r²SCAN gives Nb2Pd3 in Immm a longest distance from Nb to its first shell of neighbours of 3.008 Å.
r²SCAN predicts that Nb3MoRu2 in Cmmm (-1.5% biaxial strain in the (001) plane) has a longest distance from Nb to its first shell of neighbours of 3.230 Å and a strain normal to the (001) plane of 1.471 %.
r²SCAN gives R-Nb2O5 in C2/m, no. 12 (-1% uniaxial strain along [010]) a longest distance from Nb to its first shell of neighbours of 2.213 Å and a mean transverse strain of 0.316 %.
PBEsol predicts that Nb in Fddd has a longest distance from Nb to its first shell of neighbours of 2.998 Å.
r²SCAN predicts that the Ta-Nb-Mo compound TaNb4Mo in Cmmm, no. 65 (+2% uniaxial strain along [100]) has a longest distance from Nb to its first shell of neighbours of 3.330 Å and a mean transverse strain of -0.648 %.
r²SCAN predicts that fergusonite NbLaO4 in C2/c, no. 15 (+1.6% uniaxial strain along [001]) has a longest distance from Nb to its first shell of neighbours of 1.885 Å and a mean transverse strain of -0.334 %.
r²SCAN predicts that the Nb-Ga compound NbGa in Cmcm, no. 63 (-1.5% biaxial strain in the (010) plane) has a longest distance from Nb to its first shell of neighbours of 3.132 Å and a strain normal to the (010) plane of 1.107 %.
r²SCAN gives the Nb-Pd compound NbPd2 in Immm, no. 71 (-1% biaxial strain in the (100) plane) a longest distance from Nb to its first shell of neighbours of 2.858 Å and a strain normal to the (100) plane of 1.105 %.
r²SCAN gives Ta2NbRu6Pt3 in C2/m (at 6 GPa) a longest distance from Nb to its first shell of neighbours of 2.757 Å and a change in volume of -1.902 %.
r²SCAN predicts that the Ta-Nb-V compound TaNbV3 in Cm, no. 8 (at 3 GPa) has a longest distance from Nb to its first shell of neighbours of 3.230 Å and a change in volume of -1.554 %.
r²SCAN predicts that the yttrium niobium selenide YNbSe4 in C2/c, no. 15 (+2% biaxial strain in the (010) plane) has a longest distance from Nb to its first shell of neighbours of 2.730 Å and a strain normal to the (010) plane of -1.699 %.
r²SCAN gives W8NbMo in P-1 (-3% biaxial strain in the (001) plane) a longest distance from Nb to its first shell of neighbours of 2.796 Å and a strain normal to the (001) plane of 2.720 %.